{"compound": "Ti5MoCo4", "space_group": "P4/mmm", "system": "Hf substituting for Ti (site 2 of 3), 1 in 20", "method": "r2SCAN meta-GGA", "N(E) within ~0.4 eV of EF [states/eV per atom]": 1.008}
{"compound": "tetragonal SnPd6Te2", "space_group": "I4mm, #107", "system": "(100) surface plane, film 6.0 angstroms in thickness", "method": "r2SCAN meta-GGA", "N(E) within ~0.2 eV of EF [states/eV per atom]": 0.500}
{"compound": "hexagonal Al2Sr", "space_group": "P6/mmm, #191", "system": "(11-20) surface plane, film 11.6 angstroms in thickness", "method": "DFT-LDA", "remark": "doubtful: it includes the strain energy of another functional's geometry", "surface energy per unit area [J/m²]": 1.16}
{"compound": "fluorite-type PtSn2", "space_group": "Fm-3m", "system": "Lu substituting for Sn, 1 in 16", "method": "r²SCAN+SOC", "N(E) within ~0.4 eV of EF [states/eV per atom]": 0.322}
{"compound": "trigonal In2Ca2S5", "space_group": "P-3m1, #164", "system": "atomically thin sheet, 1-layer-thick film", "method": "DFT-LDA", "remark": "doubtful: it includes the strain energy of another functional's geometry", "formation energy from the elements [eV/atom]": -1.41}
{"compound": "TaMn2Co3", "space_group": "Cmmm", "method": "DFT (PBEsol)", "remark": "without LO-TO splitting", "highest Γ-point phonon frequency [1/cm]": 280}
{"compound": "hexagonal tantalum heminitride", "space_group": "P-31m, #162", "system": "(10-11) surface plane, film 13.4 angstroms in thickness", "method": "mBEEF", "remark": "doubtful: it includes the strain energy of another functional's geometry", "surface energy per unit area [J/m²]": 2.83}
{"compound": "tetragonal Ni2ZrSi2", "space_group": "I4/mmm, #139", "system": "In atom occupying a Ni lattice site (InNi), substitution level 1/10", "method": "r2SCAN meta-GGA", "ΔE_sub [eV]": 2.84}
{"compound": "PbGe3O8", "space_group": "P2", "method": "DFT (PBEsol)", "cell volume per atom [Å³/atom]": 10.3}
{"compound": "monoclinic platinum digermanide (PtGe2)", "space_group": "P2_1/c, #14", "method": "DFT (PBEsol)", "calculated energy gap [eV]": 0.00, "measured": "PtGe2 (Pnnm): band gap = 0 eV (metallic, no gap)"}
{"compound": "trigonal Mo2Ta2S7Te", "space_group": "P3m1, #156", "system": "neutral S vacancy (VS) (site 7 of 7), 36-atom supercell, elemental reference states", "method": "SG4", "remark": "doubtful: it includes the strain energy of another functional's geometry", "formation energy E_f [eV]": 3.06}
{"compound": "Ir3Co", "space_group": "P-6m2", "system": "(11-20) surface, 4.0 Å film", "method": "DFT (PBEsol)", "surface energy per unit area [J/m²]": 3.24}